First-principles data

Crystal & Space group & Method & Net magnetic moment [μB/atom] \\
\hline
LaMoO4 & C2/c & HSE06 & 0.00 \\